Computed values

We ran DD-PBE0 on a substitutional chlorine impurity (Cl_O) in amorphous In-Ga-Zn-O of composition In:Ga:Zn = 1:3:2 (site: O, original bonds: O–Ga 1.84 Å, O–Ga 1.85 Å, O–Zn 1.99 Å) (remark: a learned potential made the glass; not checked against measurements; one site in one model) and found that its O vacancy filling energy relative to ½Cl₂ (q = 0 empty, q = +1 filled, E_F at the CBM, negative if exothermic) is -0.78 eV and its O vacancy filling energy relative to ½Cl₂ (q = +2 empty, q = +1 filled, E_F at the CBM, negative if exothermic) is -2.73 eV. When gaseous AsH2(iPr) (name: isopropylarsine) is calculated with CCSD(T)//ωB97X-D3(BJ), the ionisation energy (vertical) is 9.29 eV and the first adiabatic ionization energy is 8.69 eV. When the gas-phase dissociative ionization e⁻ + Mo(EtCp)(CO)(NO) → Mo(EtCp)(CO) + NO⁺ + 2 e⁻ is calculated with PBE0-D3(BJ)//ωB97X-D3(BJ) (remark: not checked against measurements), the E_th (thermochemical, 0 K) is 12.91 eV. When the gas-phase dissociative electron attachment e⁻ + Zn(OSiMe3)2 → Zn(OSiMe3) + OSiMe3⁻ is calculated with r2SCAN-D4//ωB97X-D3(BJ) (remark: not checked against measurements), the E_th (thermochemical, 0 K) is 1.48 eV. When a V_{Si} center in zincblende Si₀.₅Ge₀.₅ (ordered-alloy cell, spin magnetization 2 μB with defect charge 0 and 3 μB with defect charge -1, defect charge 0 taken in a metastable atomic arrangement) is calculated with HISS (remark: the spin is unsure; such values missed their lab check), the vertical luminescence energy for conduction-band electron capture, initial defect charge 0 is 0.69 eV, the vertical photoionisation energy for electron release from charge state -1 is 0.94 eV, the vertical luminescence energy for valence-band hole capture, initial defect charge -1 is 0.41 eV and the E_opt (vertical), hole photoionization to the valence band from charge 0 is 0.66 eV. When a 4-layer MoSe₂ slab with the stacking sequence AbA BcB AbA BcB (stacking sequence read from the bottom up, capital letters denote anions) is calculated with DFT-LDA (remark: not checked against measurements), the interlayer gap d between layers 1 and 2 from the bottom, measured between facing atomic planes is 3.040 Å, the interlayer gap d between layers 2 and 3 from the bottom, measured between facing atomic planes is 3.047 Å and the interlayer gap d between layers 3 and 4 from the bottom, measured between facing atomic planes is 3.042 Å. We ran rev-vdW-DF2 on the reaction CH3NC(CH)O* → CH3NC(C)O* + H* on Ru(10-11) (remark: not checked against measurements) and found that its Δ_rE for separately adsorbed species is -0.41 eV. We ran r2SCAN meta-GGA on an O atom (neighbours Ga at 1.85 Å (which has 3 O), Zn at 2.02 Å (4 O), In at 2.20 Å (5 O), Zn at 2.29 Å (4 O); 2.61 Å from the defect) at an O vacancy (charge +1; the missing O was bonded to 1 In, 1 Ga and 1 Zn; nearest metals Ga at 1.9 Å, Zn at 2.3 Å, In at 2.5 Å, Zn at 3.2 Å and In at 3.4 Å) in amorphous-phase InGaZnO₄ (remark: not checked against measurements; a learned potential made the glass; it may ionize in a larger cell; this form is never the stable one in HSE06) and found that its ¹⁷O a_iso is -76.0 MHz, its ¹⁷O HFC tensor principal value of least magnitude is -66.0 MHz, its ¹⁷O hyperfine principal value (intermediate in magnitude) is -67.0 MHz and its largest-magnitude ¹⁷O A-tensor principal component is -94.0 MHz. When the gas-phase dissociative ionization e⁻ + SiMe2(OSiMe3)2 → (CH3)2SiOSi(CH3)2OSi(CH3)3 + CH3⁺ + 2 e⁻ (parent molecule: octamethyltrisiloxane) is calculated with B2GP-PLYP-D3(BJ)//ωB97X-D3(BJ) (remark: not checked against measurements), the E_th (thermochemical, 0 K) is 13.69 eV. We ran detailed balance with unit sticking on optB88-vdW//rev-vdW-DF2 on CH4 adsorbed on Si-terminated MnP-type RhSi(011) (axes b < a < c) (remark: the same calculation in rev-vdW-DF2 missed its lab check on binding energies) and found that its lg(k_des/s⁻¹) at T = 200 °C is 10.8, its lg(k_des/s⁻¹) at T = 300 °C is 11.0 and its lg(k_des/s⁻¹) at T = 400 °C is 11.1. We ran r2SCAN+rVV10 on Ta single atom + V_S(top) in free-standing 1T-SnS₂ monolayer (remark: this method missed its lab check; may not be converged) and found that its E_b at the lowest-energy site, relative to the free atom (positive = bound) is 9.02 eV, its transition-state energy relative to the isolated atom, for passage through the sheet is -6.19 eV, its energy of the Ta atom at its global minimum site, bulk Ta as reference is -0.71 eV, its transition-state energy of through-layer migration, bulk tantalum as reference is 2.11 eV, its energy relative to an adatom on the pristine sheet at its deepest site is -1.96 eV and its ΔE_TS for passing through the sheet (ref. adatom on pristine sheet) is 0.87 eV. We ran TASK on RhNb (Pmma) (remark: not checked against measurements; the lattice has imaginary phonons at 295 K in one or more functionals) and found that its resistivity–mean free path product for transport along a, constant-λ approximation is 11.7 ×10⁻¹⁶ Ω m², its ρ₀λ product along b (constant mean free path approximation) is 6.67 ×10⁻¹⁶ Ω m², its ρ₀λ product along c (constant mean free path approximation) is 7.46 ×10⁻¹⁶ Ω m² and its ρλ averaged over directions at constant λ is 8.12 ×10⁻¹⁶ Ω m².